Computed values

Pb2CdO2Cl2 [C2/m, #12] | r²SCAN+rVV10 | mean Bader charge (Pb) 1.33 e | mean Bader charge (Cd) 1.23 e | mean Bader charge (O) -1.22 e | mean Bader charge (Cl) -0.72 e
CaCo4Sn4Ge2 [I-42m, #121] | DFT-r2SCAN | shear modulus 60.1 GPa | Young's modulus 154 GPa | Poisson ratio 0.28 | density 7.77 g/cm³ | hydrostatic bulk modulus 114 GPa | universal anisotropy index 0.97
Ta5Al4 [P6_3/mcm, #193] | DFT-r2SCAN | mean Bader charge (Ta) -0.04 e | mean Bader charge (Al) 0.05 e
YV2Ir2 [I4/mmm, #139] | DFT-r2SCAN | plasma frequency 3.35 eV | rms Fermi velocity 3.91 ×10⁵ m/s | resistivity times mean free path 18.1 ×10⁻¹⁶ Ω m² | lowest plasma frequency 2.45 eV | highest plasma frequency 3.72 eV | resistivity times mean free path along best axis 15.0 ×10⁻¹⁶ Ω m²
SrMgN [Cmcm, #63] | r²SCAN+rVV10 | wavelength (dip in reflectance) 640 nm | reflectance (dip in reflectance) 3 %
PdSnAs2 [C2/m, #12] | DFT-r2SCAN | permittivity at 633 nm (ε1) 0.27 | permittivity at 633 nm (ε2) 24
CeCoC2 [Cc, #9] | DFT-r2SCAN | largest spin moment within a sphere 0.68 μB | best other order less best altermagnet -10 meV per magnetic atom
Ta2WMo [Fm-3m] | DFT-r2SCAN | mean Bader basin volume (Ta) 15.1 Å³ | mean Bader basin volume (W) 19.5 Å³ | mean Bader basin volume (Mo) 17.2 Å³
Y3Cu4Sn4 [Immm, #71] | DFT-r2SCAN | volume 20.6 Å³ per atom
LaAg8Ga4 [I4/mmm] | DFT-r2SCAN | quadrupole coupling size (Ga) 12.9 MHz | highest NQR line (Ga) 6.46 MHz
SrLaFeRuO6 [Pc, #7] | r²SCAN+U | mean Bader charge (Sr) 1.62 e | mean Bader charge (La) 2.16 e | mean Bader charge (Fe) 1.89 e | mean Bader charge (Ru) 1.83 e | mean Bader charge (O) -1.25 e
CrAu5 [Amm2, #38] | DFT-r2SCAN | states at the Fermi level 0.29 per eV per atom